First-principles data

We ran HSE06 ΔSCF on r²SCAN+rVV10 geometries on a Zn atom (bonded to 2 O of the surface) of the adsorbed product of the step O-H* + O-ZnEt* → (O)2Zn* + C2H6 (earlier: ZnEt2 binds at O-H and loses Et as C2H6) on amorphous InGaZnO4 with 6.9 OH groups/nm² (at a coverage of 0.86/nm²) (remark: its lab check passed, but had no case like this; one small patch, and a learned potential made the glass; the surface is metastable, as it has a lower form; the product may have lower forms) and found that its Zn 2p3/2 relative binding energy (substrate line set to zero) is 1.87 eV. We ran HSE06 ΔSCF on r²SCAN+rVV10 geometries on a surface Zn atom (bonded to 3 O, and to N of the adsorbate; 0.1 Å above the adsorbate-free surface's top heavy atom; one of 2 alike) beside the adsorbed product of the step Hf(NEtMe)4 → Hf(NEtMe)3* + NEtMe* on clean wurtzite ZnO(10-10) (at a coverage of 0.75/nm²) (remark: its lab check passed, but had no case like this; the product may have lower forms) and found that its Zn 2p3/2 relative binding energy (substrate line set to zero) is -0.06 eV.